Simulation summary

A neutral Hf-on-Ti antisite in Hf3Ti2Ga3 [P63/mcm] (32-atom cell) was studied in r²SCAN (remark: doubtful), where its cell spin magnetic moment equals 6.355 Bohr magnetons and its maximum site-projected spin moment equals 0.582 Bohr magnetons.
Bi substituting for In (site 3 of 3) in In3GaAl2As6 [P3m1] (1 in 9) was studied in PBEsol (remark: doubtful), where its cell spin magnetic moment equals 0.222 Bohr magnetons and its maximum site-projected spin moment equals 0.028 Bohr magnetons.
A neutral F interstitial defect (F_i) in rhombohedral ZnHfO3 [R32] (calculated in a cell of 40 atoms) was studied in LDA (remark: doubtful: the moment doesn't fit the electron count, so bands are partly filled on this k-mesh), where its cell spin magnetic moment equals 0.836 Bohr magnetons and its maximum site-projected spin moment equals 0.140 Bohr magnetons.
Within r2SCAN+D3(BJ), a Bi-for-Hf substitution (BiHf) in trigonal Zr2HfS6 [P-3m1] (sublattice concentration 1/4) (remark: doubtful) is found to have a cell spin magnetic moment of 0.126 Bohr magnetons and a maximum site-projected spin moment of 0.012 Bohr magnetons.
A neutral N-site vacancy (VN) (site 4 of 4) in monoclinic ordered Ge1.5Si1.5N4 [C2] (calculated in a cell of 28 atoms) was studied in PBE+D3(BJ), where its cell spin magnetic moment equals 0.990 Bohr magnetons and its maximum site-projected spin moment equals 0.142 Bohr magnetons.
Within PBEsol, a Se-for-Cl substitution (SeCl) in rocksalt LiCl [Fm-3m] (sublattice concentration 1/27) is found to have a cell spin magnetic moment of 1 Bohr magnetons and a maximum site-projected spin moment of 0.318 Bohr magnetons.
A vanadium-for-Ti substitution in 1T-TiS2 (doped at 1 in 9, biaxially strained by +1% in the (0001) plane) was studied in LDA (remark: doubtful: the moment doesn't fit the electron count, so bands are partly filled on this k-mesh), where its cell spin magnetic moment equals 0.745 Bohr magnetons and its maximum site-projected spin moment equals 0.595 Bohr magnetons.
Neutral Fe on the Cr site (FeCr) in rhombohedral FeCrO3 [R-3] (calculated in a cell of 40 atoms) was studied in r²SCAN, where its cell spin magnetic moment equals 14 Bohr magnetons and its maximum site-projected spin moment equals 3.779 Bohr magnetons.
Neutral Al on the P site (AlP) in 2H-AlP (calculated in a cell of 36 atoms) was studied in r²SCAN, where its cell spin magnetic moment equals 1.996 Bohr magnetons and its maximum site-projected spin moment equals 0.184 Bohr magnetons.
A neutral Zn-site vacancy (VZn) in zincblende ZnS [F-43m] (calculated in a cell of 32 atoms) was studied in r²SCAN (remark: doubtful: the moment doesn't fit the electron count, so bands are partly filled on this k-mesh), where its cell spin magnetic moment equals 0.889 Bohr magnetons and its maximum site-projected spin moment equals 0.099 Bohr magnetons.
An In-for-Cd substitution (InCd) in rhombohedral SnCdF6 [R-3] (sublattice concentration 1/4) was studied in PBE+D3(BJ) (remark: doubtful), where its cell spin magnetic moment equals 0.013 Bohr magnetons and its maximum site-projected spin moment equals 0.001 Bohr magnetons.
Within LDA, W substituting for I in LiIO3 [P63] (1 in 6) (remark: doubtful: the moment doesn't fit the electron count, so bands are partly filled on this k-mesh) is found to have a cell spin magnetic moment of 0.809 Bohr magnetons and a maximum site-projected spin moment of 0.089 Bohr magnetons.
A Hf-for-Y substitution (HfY) in cubic Y2MgSe4 [Fd-3m] (25% Hf substitution) was studied in B3LYP (remark: doubtful), where its cell spin magnetic moment equals 0.250 Bohr magnetons and its maximum site-projected spin moment equals 0.124 Bohr magnetons.
An As-for-S substitution (AsS) in trigonal ordered In0.75Ga0.25Se0.75S0.25 [P3m1] (biaxially strained by -3% in the ordered crystal's own (0001) plane, 1 out of 4) was studied in r2SCANh (remark: doubtful), where its cell spin magnetic moment equals 0.500 Bohr magnetons and its maximum site-projected spin moment equals 0.110 Bohr magnetons.
An O-for-N substitution (ON) (3-fold site) in rhombohedral MgSiN2 [R3m] (sublattice concentration 1/14) was studied in PBE, where its cell spin magnetic moment equals 1 Bohr magnetons and its maximum site-projected spin moment equals 0.192 Bohr magnetons.
Within PBEsol, a Hg-for-Al substitution (HgAl) (site 1 of 2) in triclinic Al2GaSc3N6 [P1] (sublattice concentration 1/4) (remark: doubtful: the moment doesn't fit the electron count, so bands are partly filled on this k-mesh) is found to have a cell spin magnetic moment of 0.875 Bohr magnetons and a maximum site-projected spin moment of 0.238 Bohr magnetons.
Within rev-vdW-DF2, a Fe-for-Mo substitution (FeMo) in hexagonal ordered W0.5Mo0.5Te2 [P-6m2] (sublattice concentration 1/4) is found to have a cell spin magnetic moment of 2.002 Bohr magnetons and a maximum site-projected spin moment of 2.003 Bohr magnetons.
A Hf-for-In substitution (HfIn) (site 2 of 2) in monoclinic Al2InP3 [Cm] (sublattice concentration 1/6) was studied in PBEsol (remark: doubtful), where its cell spin magnetic moment equals 0.322 Bohr magnetons and its maximum site-projected spin moment equals 0.083 Bohr magnetons.
F substituting for O in Gd2O2Se [P-3m1] (25% F) was studied in PBEsol, where its cell spin magnetic moment equals 27 Bohr magnetons and its maximum site-projected spin moment equals 6.727 Bohr magnetons.
Within optB86b-vdW, a neutral Mg-site vacancy (VMg) (site 6 of 8) in trigonal MgS [P3m1] (calculated in a cell of 64 atoms) is found to have a cell spin magnetic moment of 2 Bohr magnetons and a maximum site-projected spin moment of 0.349 Bohr magnetons.
Neutral Al on the As site (AlAs) in rhombohedral ordered Ga0.5Al0.5As0.5Sb0.5 [R3m] (calculated in a cell of 28 atoms) was studied in PW91 (remark: doubtful), where its cell spin magnetic moment equals 0.001 Bohr magnetons.
A Mn-for-Fe substitution (MnFe) in epsilon-FeSi [P213] (6.25% Mn substitution) was studied in r²SCAN (remark: doubtful: the moment doesn't fit the electron count, so bands are partly filled on this k-mesh), where its cell spin magnetic moment equals 17.56 Bohr magnetons and its maximum site-projected spin moment equals 2.652 Bohr magnetons.
Al substituting for Sn (site 2 of 2) in MgCdSn2O6 [R3] (12.5% Al) was studied in PBE, where its cell spin magnetic moment equals 1 Bohr magnetons and its maximum site-projected spin moment equals 0.119 Bohr magnetons.
Within PBEsol, a neutral Si-site vacancy (VSi) (site 2 of 2) in triclinic ordered Si0.5Ge0.5O2 [P1] (calculated in a cell of 24 atoms) is found to have a cell spin magnetic moment of 4 Bohr magnetons.
Sb substituting for Ca in Li3CaMnN3 [R-3] (1 in 4) was studied in r²SCAN, where its cell spin magnetic moment equals 1 Bohr magnetons and its maximum site-projected spin moment equals 2.884 Bohr magnetons.
A neutral P interstitial in Al3P2As [P3m1] (under -1.2% of biaxial strain in the (0001) plane ({111} on the underlying cubic axes), 24-atom cell) was studied in HSE03, where its cell spin magnetic moment equals 1 Bohr magnetons and its maximum site-projected spin moment equals 0.278 Bohr magnetons.
A Zn-for-Ga substitution (ZnGa) in trigonal ordered In0.75Ga0.25Se0.5S0.5 [P3m1] (doped at 1 in 4, biaxially strained by -3% in the (0001) plane) was studied in PBEsol+D3(BJ) (remark: doubtful), where its cell spin magnetic moment equals 0.000 Bohr magnetons and its maximum site-projected spin moment equals 0.000 Bohr magnetons.
Within LDA, a Si-for-Sb substitution (SiSb) in trigonal In3P2Sb [P3m1] (sublattice concentration 1/4) (remark: doubtful: the moment doesn't fit the electron count, so bands are partly filled on this k-mesh) is found to have a cell spin magnetic moment of 0.636 Bohr magnetons and a maximum site-projected spin moment of 0.134 Bohr magnetons.
Within LDA, a neutral Ti-site vacancy (VTi) in tetragonal Ti2LaKO6 [P4/mmm] (calculated in a cell of 40 atoms) (remark: doubtful: the moment doesn't fit the electron count, so bands are partly filled on this k-mesh) is found to have a cell spin magnetic moment of 2.659 Bohr magnetons and a maximum site-projected spin moment of 0.354 Bohr magnetons.
A neutral Zn-site vacancy (VZn) (site 2 of 2) in trigonal Zn2MgO3 [P3m1] (in-plane biaxial strain of +0.75%, (0001) orientation (pseudocubic {111}), 24-atom simulation cell) was studied in PBE, where its cell spin magnetic moment equals 1.997 Bohr magnetons and its maximum site-projected spin moment equals 0.369 Bohr magnetons.
A neutral Sb-site vacancy (VSb) (site 6 of 8) in monoclinic ordered In0.375Ga0.625Sb [Pm] (calculated in a cell of 32 atoms) was studied in HSE06 (remark: doubtful), where its cell spin magnetic moment equals 1 Bohr magnetons.
A neutral Mo-site vacancy (VMo) (next to 3 S and 3 Se) in trigonal ordered MoSSe0.5Te0.5 [P3m1] (calculated in a cell of 24 atoms) was studied in B3LYP (remark: doubtful: the moment doesn't fit the electron count, so bands are partly filled on this k-mesh), where its cell spin magnetic moment equals 1.5 Bohr magnetons and its maximum site-projected spin moment equals 0.276 Bohr magnetons.